Calculated properties

Q: What does transition-state theory on r2SCAN+rVV10 give for the reaction O-H* + Ru(EtCp)2 → O-Ru(EtCp)* + EtCpH (Ru(EtCp)2 = bis(ethylcyclopentadienyl)ruthenium) at a full inhibitor layer of (dimethylamino)dimethyl(octyl)silane (bound by SiMe2(nOct)(NMe2) + H* → SiC10H23* + C2H7N; 0.7 per nm²) on methylated amorphous SiO2 (a model of SiOCH), with 2.8 Si-CH3 and 1.4 OH per nm² (1.45 nm² cell, gas at 10 Pa) (remark: not checked against measurements; one patch of a glass that a learned potential made; the slab may have a lower form; with estimated vibrations)?
A: The log10 of the rate constant of desorption of the gaseous product in s⁻¹ (250 °C) is 4.1 and the log10 of the reaction probability per collision (250 °C) is -24.6.